{"compound": "Ti3CrCo2", "space_group": "Cmmm", "method": "r2SCAN", "d(log moment)/d(log volume)": 3.27, "inverse volume compressibility [GPa]": 133}
{"compound": "rhombohedral Sc4CoNi2Ir", "space_group": "#166", "method": "r2SCAN", "d(log moment)/d(log volume)": 2.17, "inverse volume compressibility [GPa]": 120}
{"compound": "triclinic Cu2CoMn3(PO4)6", "space_group": "#1", "method": "r2SCAN+U", "d(log moment)/d(log volume)": 0.22, "inverse volume compressibility [GPa]": 134}
{"compound": "rhombohedral YCoPd2Ga4", "space_group": "#166", "method": "r2SCAN", "d(log moment)/d(log volume)": 0.78, "inverse volume compressibility [GPa]": 109}
{"compound": "rhombohedral Hf2ZrMn9", "space_group": "#166", "method": "r2SCAN", "d(log moment)/d(log volume)": 1.31, "inverse volume compressibility [GPa]": 81.2}
{"compound": "Ti4VFe3", "space_group": "P4/mmm", "method": "r2SCAN", "d(log moment)/d(log volume)": 2.71, "inverse volume compressibility [GPa]": 171}
{"compound": "tetragonal ScCo2P2", "space_group": "#139", "method": "r2SCAN", "d(log moment)/d(log volume)": 1.83, "inverse volume compressibility [GPa]": 176}
{"compound": "hexagonal Zr6SiTe2", "space_group": "#189", "method": "r2SCAN", "d(log moment)/d(log volume)": 0.81, "inverse volume compressibility [GPa]": 121}
{"compound": "orthorhombic MnFe6B2", "space_group": "#71", "method": "r2SCAN", "d(log moment)/d(log volume)": 0.75, "inverse volume compressibility [GPa]": 168}
{"compound": "monoclinic Ba5Pt", "space_group": "#8", "method": "r2SCAN", "d(log moment)/d(log volume)": -0.16, "inverse volume compressibility [GPa]": 11.0}
{"compound": "Ti3TaFe8", "space_group": "R3m", "method": "r2SCAN", "d(log moment)/d(log volume)": 1.30, "inverse volume compressibility [GPa]": 159}
{"compound": "Ti2NbIr", "space_group": "Ama2", "method": "r2SCAN", "d(log moment)/d(log volume)": 1.39, "inverse volume compressibility [GPa]": 197}
{"compound": "orthorhombic Cu3MnO6", "space_group": "#65", "method": "r2SCAN+U", "d(log moment)/d(log volume)": 0.19, "inverse volume compressibility [GPa]": 181}
{"compound": "orthorhombic Y2FeNi9", "space_group": "#65", "method": "r2SCAN", "d(log moment)/d(log volume)": 0.90, "inverse volume compressibility [GPa]": 159}
{"compound": "cubic Fe5Co24", "space_group": "#217", "method": "r2SCAN", "d(log moment)/d(log volume)": 0.43, "inverse volume compressibility [GPa]": 217}
{"compound": "hexagonal ScFe6Sn6", "space_group": "#191", "method": "r2SCAN", "d(log moment)/d(log volume)": 0.75, "inverse volume compressibility [GPa]": 106}